crystal, symmetry, functional, directionally averaged Drude plasma energy [eV]
SmPtSi, I41md, "r²SCAN, from the Fermi surface", 3.89
TmPt2Si2, I4/mmm, "r²SCAN, from the Fermi surface", 5.22